Computed values

Within DFT (PBEsol), PtNi3Ge2 in P4mm is found to have a V/N of 13 Å3/atom. Zn3AuPt2 in P4/mmm (at p = 3 GPa) was studied in DFT (LDA), where its V/N equals 14 Å3/atom. AlLa3O in Pm-3m was studied in PET-OMAD-S (machine-learned potential), where its V/N equals 25 Å3/atom. Al2CuPd in Fm-3m was studied in rSCAN, where its heat of formation equals -0.6 eV atom⁻¹. Within hybrid DFT (HSE06), In3Al2P4Sb in Imm2 (on the lattice of In3Al2As4Sb) is found to have a calculated minimum direct energy gap of 0.876 eV. Bi6Y3Lu2La in C2/m was studied in DFT (r2SCAN), where its mean interatomic distance between lanthanum and its 6 nearest neighbouring atoms equals 3.243 angstrom and its mean interatomic distance between lutetium and its 6 nearest neighbouring atoms equals 3.140 angstrom. β-trilithium antimonide (+2.4% shear, axes [110] and [001]) was studied in SevenNet-0 (machine-learned potential) (remark: without LO-TO splitting), where its highest phonon wavenumber at q = 0 (without LO–TO splitting) equals 304 1/cm. Within DFT (r2SCAN), ZrSi2 (zirconium disilicide) in Cmcm (under biaxial strain of -3% in the (001) plane) (remark: without LO-TO splitting) is found to have a highest phonon wavenumber at q = 0 (without LO–TO splitting) of 460 1/cm. TiRu2Hf in P4/mmm was studied in rSCAN, where its heat of formation equals -0.8 eV atom⁻¹. Within hybrid DFT (HSE06), FeCaOSe in P21 is found to have a heat of formation of -1.9 eV atom⁻¹. Pb3SnLa4O4 in I4mm was studied in MACE-MPA-0 (machine-learned potential), where its V/N equals 24 Å3/atom. Within hybrid DFT (HSE06), Al2Ga2N3Sb in P3m1 (at p = 5 GPa) is found to have a softest optical mode frequency at q = 0 (negative if unstable) of 22.27 1/cm.